Computed values

α-quartz SiO2, (V(O) + P(Si)) complex, charge -1, C1 symmetry, local vibrational mode: the highest of 2, mostly of atoms other than the defect's P, in a phonon gap by DFT-r2SCAN (remark: its lab check passed, but had no case like this) -> harmonic vibrational frequency 963 cm⁻¹
clean Si(111)-2×2 with adatoms, band of the antisymmetric deformation of SiH3 bonded to Si (2 modes per cell) at the reacting site after the step SiH4(g) → SiH3* + H* (at an adatom and the nearest rest atom (bare Si and bare Si)), 1.5 nm² cell by r2SCAN+rVV10 (remark: the product may have lower forms) -> ω_harm (intensity-weighted mean) 933 cm⁻¹, harmonic frequency ω of the deuterated analog (D for H) 669 cm⁻¹